Relaxed structures from a DFT study of interstitial H near the interface of Al2O3 on Si(001)

They can include metastable forms and reference structures, such as a clean host or a free molecule. Learned potentials proposed many of the starting structures, and made any amorphous part.

A periodic cell (Al108H9O186Si208, net moment 1 μB), relaxed in HSE06:
511
Lattice="10.8885 10.8885 0 -10.8885 10.8885 0 0.0498 0.3116 31.9149" pbc="T T T"
O 1.421 4.225 0.091
O -6.87 7.092 0.133
O 4.018 7.092 0.129
O 1.421 15.113 0.087
Si 0.218 5.288 0.548
Si -5.795 5.921 0.54
Si 5.095 5.923 0.538
Si -4.89 10.424 0.509
Si 5.999 10.424 0.506
Si 0.217 16.177 0.544
Si -2.521 2.584 0.555
Si -2.519 13.472 0.552
Si -0.197 0.46 0.687
Si 2.54 3.179 0.73
Si -7.867 8.246 0.733
Si 3.022 8.248 0.728
Si -3.161 8.768 0.668
Si 7.728 8.769 0.667
Si -0.196 11.348 0.681
Si 2.54 14.068 0.726
Si 1.368 6.957 1.82
Si -4.018 12.226 1.842
Si 6.869 12.225 1.843
Si 1.366 17.843 1.821
Si -1.34 4.168 1.898
Si -4.101 6.976 1.853
Si 6.788 6.978 1.853
Si -1.398 9.712 1.891
Si 9.489 9.712 1.895
Si -1.341 15.057 1.893
Si 1.414 1.549 1.994
Si 4.099 4.341 1.987
Si -6.59 9.671 2.009
Si 4.299 9.671 2.005
Si 1.414 12.437 1.99
Si 4.097 15.228 1.988
Si -2.699 5.597 3.182
Si 0.029 8.322 3.184
Si 2.837 11.04 3.249
Si -5.373 13.728 3.157
Si 5.513 13.726 3.158
Si -2.699 16.485 3.18
Si 0.027 19.208 3.186
Si -0.006 2.861 3.348
Si 2.703 5.66 3.32
Si -8.053 11.041 3.254
Si -0.007 13.75 3.342
Si 2.7 16.546 3.322
Si -5.357 8.269 3.388
Si 5.531 8.27 3.386
Si -2.684 11.033 3.359
Si 8.201 11.032 3.361
Si -4.041 4.215 4.555
Si -1.336 6.965 4.569
Si -9.476 9.671 4.566
Si 1.415 9.673 4.563
Si -6.732 12.432 4.606
Si 4.153 12.428 4.606
Si -4.039 15.105 4.555
Si -1.338 17.851 4.571
Si -1.332 1.501 4.704
Si 1.381 4.253 4.656
Si -6.791 6.958 4.686
Si 4.099 6.959 4.686
Si -4.01 9.646 4.712
Si 6.876 9.644 4.714
Si -1.331 12.393 4.7
Si 1.376 15.137 4.655
Si 0.066 0.121 5.981
Si -2.703 2.895 5.996
Si 2.776 2.883 5.978
Si -5.401 5.56 5.961
Si 0.02 5.623 5.982
Si 5.489 5.562 5.961
Si -8.145 8.338 5.996
Si -2.643 8.29 6.022
Si 2.745 8.341 5.996
Si 0.071 11.017 5.975
Si -5.398 11.054 5.997
Si 5.486 11.051 5.998
Si -2.7 13.785 5.995
Si 2.768 13.765 5.976
Si 0.017 16.507 5.983
Si -2.647 19.174 6.025
Si 1.416 1.503 7.328
Si 4.139 4.232 7.344
Si -1.328 4.252 7.343
Si -4.041 6.925 7.336
Si 6.846 6.922 7.344
Si -6.774 9.69 7.346
Si 1.414 12.389 7.34
Si 4.13 15.114 7.335
Si 1.397 6.971 7.353
Si -1.278 9.672 7.351
Si 4.112 9.689 7.353
Si 9.602 9.661 7.361
Si -4.038 12.412 7.365
Si 6.845 12.409 7.364
Si -1.329 15.137 7.351
Si 1.394 17.855 7.351
Si 0.04 2.865 8.681
Si -2.677 5.597 8.716
Si 2.781 5.602 8.696
Si -5.4 8.311 8.686
Si 0.059 8.332 8.726
Si 5.485 8.308 8.694
Si -8.13 11.039 8.708
Si -2.647 11.04 8.7
Si 2.756 11.034 8.722
Si 8.229 11.034 8.705
Si -5.398 13.777 8.719
Si 0.038 13.753 8.696
Si 5.476 13.772 8.71
Si -2.679 16.48 8.726
Si 2.777 16.482 8.691
Si 0.054 19.204 8.733
Si 1.409 4.228 10.026
Si -4.014 9.667 10.038
Si -6.763 12.4 10.04
Si 1.408 15.118 10.04
Si -1.309 1.511 10.08
Si -4.035 4.233 10.064
Si -6.746 6.946 10.063
Si -1.319 6.984 10.056
Si 4.141 6.953 10.083
Si -9.488 9.688 10.085
Si 1.402 9.682 10.108
Si 6.86 9.663 10.053
Si -1.307 12.397 10.098
Si 4.123 12.399 10.05
Si -4.02 15.118 10.091
Si -1.32 17.853 10.075
Si -2.7 2.863 11.43
Si 2.753 2.852 11.388
Si -5.345 5.617 11.437
Si 0.049 5.606 11.362
Si -8.116 8.312 11.406
Si -2.672 8.323 11.444
Si 2.77 8.31 11.447
Si 8.216 8.32 11.448
Si -5.359 11.066 11.364
Si 5.507 11.055 11.388
Si 2.753 13.742 11.398
Si -5.346 16.502 11.449
Si 0.046 16.477 11.399
Si 0.037 0.147 11.47
Si 0.037 11.033 11.492
Si -2.68 13.75 11.472
Si -1.345 4.294 12.704
Si -6.695 9.689 12.672
Si 4.162 9.709 12.739
Si -6.718 15.064 12.697
Si 4.172 15.077 12.692
Si 1.411 1.524 12.806
Si 1.388 6.918 12.77
Si 9.529 9.692 12.845
Si -4.055 12.374 12.833
Si 1.417 12.413 12.827
Si 6.847 12.371 12.814
Si -1.297 15.135 12.789
Si 1.383 17.85 12.752
Si -3.981 6.966 12.856
Si -1.362 9.68 12.856
Si -3.977 17.85 12.86
Si 2.831 5.514 14.01
Si 2.832 16.459 13.965
Si -0.042 2.944 14.051
Si -0.004 8.25 14.147
Si -5.355 8.425 14.109
Si 5.533 8.416 14.116
Si -8.019 11.001 14.054
Si 2.824 11.039 14.137
Si 5.481 13.751 14.142
Si -2.607 5.571 14.23
Si -5.426 13.756 14.174
Si 0.027 13.777 14.171
Si -2.596 16.457 14.236
Si -0.001 19.177 14.155
Si -2.74 11.042 14.272
Si 8.159 11.043 14.268
Si 4.17 6.948 15.269
Si -6.738 6.977 15.261
Si -9.436 9.681 15.349
Si 1.446 4.187 15.357
Si 1.431 9.633 15.368
Si 1.517 15.149 15.369
Si -1.383 1.661 15.511
Si -4.029 15.076 15.538
Si 6.838 15.078 15.524
Si -6.782 12.367 15.557
Si 4.142 12.409 15.575
Si -1.367 12.472 15.579
Si -1.288 6.941 15.688
Si -4.114 9.686 15.716
Si 6.782 9.687 15.706
Si -1.282 17.847 15.671
Si 0.47 0.607 16.395
Si -5.211 5.882 16.635
Si 5.722 5.894 16.649
Si 2.68 8.107 16.612
Si -0.016 10.906 16.639
Si -8.728 13.175 16.563
Si 2.682 19.046 16.617
Si 0.533 16.737 16.744
Si 0.518 5.793 16.758
Si 2.916 13.94 16.796
Si -2.935 8.085 17.038
Si -2.922 13.593 17.049
Si 7.971 13.622 17.038
Si -2.9 19.001 17.019
Si -5.294 11.315 17.093
Si 5.63 11.332 17.075
O 1.578 6.995 17.156
O 1.565 17.953 17.165
O -4.052 6.891 17.26
O -4.021 17.808 17.276
H 0.859 11.798 17.429
H -0.827 10.061 17.527
O -3.929 12.268 17.513
O 7 12.27 17.504
H 0.158 0.31 17.822
H 4.95 5.344 17.779
O -7.292 8.736 17.801
O 3.58 8.708 17.797
H 4.91 16.228 17.77
O 2.159 13.344 18.144
O 2.183 2.36 18.225
O 0.428 5.034 18.207
O 0.428 15.967 18.188
O -2.448 8.695 18.445
O 8.531 8.764 18.385
O -2.588 3.355 18.465
O -2.597 14.218 18.477
O -5.687 11.253 18.73
O 5.212 11.277 18.706
Al 1.066 3.629 19.249
O 1.418 10.054 19.236
Al 1.609 11.758 19.183
Al 1.022 14.537 19.217
O -9.402 10.039 19.289
Al -9.273 11.747 19.285
Al 3.732 8.253 19.449
Al -3.872 11.771 19.413
Al 7.035 11.783 19.402
Al -7.161 8.27 19.455
O 2.5 4.677 19.598
O -5.462 7.616 19.611
O 5.426 7.599 19.623
O -2.116 11.479 19.596
O 8.789 11.5 19.608
O 0.339 12.939 19.621
O 2.47 15.564 19.61
O 0.35 2.054 19.687
Al 1.154 6.051 19.748
Al 1.146 16.947 19.747
O -5.482 15.586 19.832
O 5.377 15.601 19.825
O -2.984 5.612 19.86
Al 8.651 9.634 19.927
O -2.97 16.489 19.862
Al -4.647 6.15 20.043
O 2.233 7.489 19.99
Al -2.27 9.62 19.953
O 2.241 18.368 19.997
Al -3.237 3.775 20.138
O -0.209 7.203 20.082
Al -3.249 14.651 20.146
Al -4.628 17.031 20.059
O -0.203 18.102 20.101
Al 0.84 8.793 20.333
O -3.994 10.172 20.349
O 6.914 10.166 20.297
O -4.313 13.18 20.315
O 6.584 13.198 20.296
Al -6.444 11.092 20.415
Al 4.441 11.111 20.377
O 2.889 11.956 20.426
Al 0.853 19.675 20.358
O -7.984 11.944 20.498
O 0.234 15.572 20.546
Al -1.05 1.599 20.631
Al 3.899 4.425 20.584
O 0.286 4.677 20.579
Al -1.046 12.476 20.597
Al 3.88 15.321 20.585
Al -1.779 6.635 20.696
O -6.61 9.4 20.702
O 4.283 9.417 20.661
Al -1.767 17.508 20.703
O -0.74 9.61 20.811
O -0.723 20.516 20.813
Al -4.873 8.706 20.984
Al 6.022 8.73 20.951
O -2.822 8.103 21.102
O -2.813 18.989 21.075
O -1.815 3.131 21.155
O -1.816 13.998 21.152
O -6.753 13.923 21.637
O 4.12 13.912 21.616
O -4.785 6.614 21.791
O 6.122 6.59 21.802
O -5.673 11.622 21.929
O 5.231 11.621 21.887
O -0.273 0.927 22.045
O 3.41 5.493 22.014
O -0.261 11.811 22.012
Al 2.783 12.787 22.003
Al 5.848 13.389 22.046
O 6.931 14.944 22.045
O 3.405 16.38 22.018
Al -0.453 4.443 22.143
O 1.374 9.206 22.096
Al -8.063 12.781 22.061
Al -5.036 13.384 22.066
O -3.95 14.932 22.053
Al -0.449 15.31 22.133
O 1.373 20.09 22.116
O -1.804 5.693 22.223
O -1.802 16.568 22.231
O 1.517 14.011 22.348
O 1.541 3.103 22.389
Al -0.247 10.031 22.507
Al -0.246 20.92 22.521
O -4.683 9.131 22.748
O 6.211 9.138 22.716
Al 4.664 6.457 22.759
Al 4.654 17.351 22.758
Al -2.678 8.437 22.898
Al 8.207 8.437 22.878
Al -4.229 10.923 22.904
Al 6.666 10.93 22.888
O -3.529 12.55 22.909
O 7.364 12.556 22.887
Al -2.562 3.117 22.958
Al 2.177 4.637 22.981
Al -2.56 13.996 22.962
Al 2.171 15.523 22.977
O 0.718 16.483 23.043
Al -3.665 5.572 23.095
O 0.723 5.599 23.057
Al -3.658 16.455 23.096
O 3.986 7.96 23.246
O -0.889 8.302 23.189
O -2.545 10.211 23.247
O 8.344 10.209 23.247
O -0.895 19.185 23.179
O -6.909 7.958 23.265
O -8.713 11.762 23.324
O 2.168 11.78 23.294
O -0.816 3.167 23.43
Al -8.465 8.759 23.41
Al 2.428 8.76 23.39
O -0.816 14.041 23.43
Al 0.437 1.809 23.5
Al 0.424 12.679 23.492
Al 0.021 6.987 23.947
Al 0.015 17.87 23.938
O -3.232 7.141 23.961
O -5.596 13.617 23.972
O 5.299 13.621 23.956
O -5.396 16.45 23.995
O 5.489 16.451 23.986
O -3.234 18.035 23.952
O -0.151 10.831 24.224
O -0.143 21.701 24.244
O -2.924 4.348 24.299
Al -5.909 9.171 24.279
Al 4.981 9.178 24.26
O -2.922 15.231 24.302
O 2.99 4.145 24.447
O 2.986 15.024 24.436
O -5.163 10.822 24.497
O 5.731 10.827 24.474
O 1.474 7.836 24.565
O 1.465 18.715 24.57
O -7.695 9.741 24.729
O 3.203 9.761 24.688
Al -6.133 15.088 24.712
Al 4.753 15.086 24.7
Al -1.76 10.479 24.828
Al 9.131 10.472 24.832
Al -8.746 11.323 25.08
Al 2.156 11.327 25.055
Al -5.808 12.307 25.089
Al 5.089 12.311 25.073
O 1.05 2.053 25.284
O 1.055 12.933 25.273
O -0.618 6.145 25.357
O -0.618 17.029 25.352
Al -2.008 5.06 25.586
Al -3.488 7.677 25.65
Al 7.398 7.678 25.639
O -5.177 8.286 25.647
O 5.71 8.296 25.636
Al -2.009 15.948 25.586
O -2.332 9.041 25.689
O 8.557 9.037 25.693
O -7.44 12.45 25.679
O 3.456 12.452 25.661
Al 2.337 3.136 25.848
Al 2.338 14.019 25.84
Al 2.003 8.433 26.19
O -2.345 11.478 26.186
O 8.541 11.476 26.184
Al 2.007 19.326 26.189
O -3.153 6.096 26.441
O -9.446 10.221 26.441
O 1.45 10.22 26.422
O -3.154 16.988 26.435
O -6.379 15.228 26.487
O 4.51 15.227 26.476
O 1.859 4.881 26.611
O -5.013 12.892 26.57
O 5.878 12.892 26.559
O 1.859 15.766 26.606
O 3.474 7.434 26.749
O -1.014 4.22 26.809
O -1.015 15.108 26.808
O 3.475 18.319 26.754
Al 0.281 5.742 26.921
Al 0.283 16.633 26.916
Al 3.418 5.701 27.064
Al 3.417 16.586 27.058
O 0.804 7.517 27.176
Al -3.533 12.25 27.187
Al 7.356 12.25 27.184
O 0.805 18.406 27.175
Al -2.654 9.756 27.348
Al 8.231 9.754 27.35
Al -5.693 8.109 27.419
Al 5.2 8.114 27.413
O -3.628 8.285 27.663
O 7.251 8.285 27.663
Al 0.425 10.86 27.736
O -8.117 13.758 27.717
Al -6.145 13.751 27.689
O 2.774 13.753 27.705
Al 4.746 13.751 27.681
Al -10.47 10.858 27.752
O -0.941 9.726 27.933
O -0.949 20.614 27.942
Al -1.213 2.979 27.996
Al -1.213 13.867 27.993
Al -3.262 6.587 28.165
O -3.826 10.88 28.225
O 7.06 10.881 28.224
O -2.921 13.531 28.176
O 7.967 13.532 28.174
Al -3.264 17.476 28.16
O -0.265 1.522 28.332
O -5.222 6.541 28.261
O 5.662 6.54 28.254
O -0.261 12.411 28.323
O -6.187 9.419 28.388
O 4.699 9.421 28.383
O -1.447 6.894 28.537
Al -0.243 8.139 28.472
O -1.449 17.783 28.534
Al -0.243 19.026 28.47
O 0.51 5.234 28.684
O 0.512 16.123 28.679
Al 1.913 4.202 28.79
O 3.334 5.273 28.836
O -6.442 12.24 28.794
O 4.449 12.241 28.787
Al 1.913 15.087 28.779
O 3.336 16.155 28.829
O -9.083 10.954 28.942
O 1.808 10.95 28.931
Al 2.72 12.435 28.944
Al -8.171 12.437 28.953
O -5.27 14.667 28.962
O 5.621 14.666 28.956
Al -5.423 10.746 29.135
Al 5.465 10.746 29.132
O -2.917 5.226 29.289
O -2.917 16.114 29.283
Al 5.014 5.401 29.416
Al 5.014 16.286 29.416
Al -3.586 14.527 29.533
Al 7.303 14.525 29.534
Al -1.068 5.414 29.624
Al -1.068 16.302 29.619
O -0.986 3.513 29.68
O -0.982 14.401 29.677
O 1.658 13.607 29.848
O 1.654 2.721 29.856
O 0.559 8.613 29.867
O 0.56 19.503 29.865
Al -0.017 2.09 30.171
Al -0.013 12.978 30.165
Al -9.485 9.957 30.384
Al 1.405 9.957 30.377
O -5.177 10.902 30.854
O 5.71 10.903 30.851
O -10.478 11.346 31.043
O 0.414 11.348 31.037
O -5.371 16.461 31.037
O 5.511 16.456 31.038
O -0.599 6.002 31.182
H -2.688 8.7 31.203
H 8.204 8.7 31.203
O -3.346 14.062 31.16
O 7.541 14.061 31.162
O -0.598 16.89 31.176
O -8.291 9.607 31.525
O 2.6 9.608 31.518
H -7.511 13.738 31.557
H 3.378 13.74 31.553
O -1.098 2.003 31.893
O -1.097 12.89 31.889
